At the transition-state theory on rev-vdW-DF2//r2SCAN+rVV10 level, diethyl sulfide adsorbed on methylated a-SiO2 slab modeling SiOCH, bearing 2.8 Si-CH3 groups and 1.4 OH groups per nm² (1.45 nm² cell) (remark: not checked against measurements; one patch of a glass that a learned potential made; the slab may have a lower form) shows an Arrhenius parameter E_a of molecular desorption at 250 °C of 0.60 eV, a log10 k_des (k_des in s⁻¹) for desorption of the intact molecule at 150 °C of 9.4, a log10 k_des (k_des in s⁻¹) for desorption of the intact molecule at 250 °C of 10.7, a log10 k_des (k_des in s⁻¹) for desorption of the intact molecule at 350 °C of 11.6 and a log10 k_des (k_des in s⁻¹) for desorption of the intact molecule at 450 °C of 12.3.